Computed values

RPBE//r2SCAN+rVV10 predicts that the ligand transfer F* + AlCl(CH3)2 → CH3* + AlFCl(CH3), which hands CH3 to a top Al atom (originally bonded to 2 O and 2 F; already with 2 CH3 in place of as many F) on fluorinated alpha-Al2O3(0001), 10.2 F/nm² (cell area 1.37 nm²) (remark: r2SCAN+rVV10 missed its lab check on barriers; a lower path may exist; the barrier may be largely the molecule's release from another site; the starting surface has a lower form) has a forward activation barrier starting from the adsorbed reactant of 3.31 eV, an E_TS − E_separated reactants of 2.75 eV and an E_TS − E_products(ads) of 0.34 eV.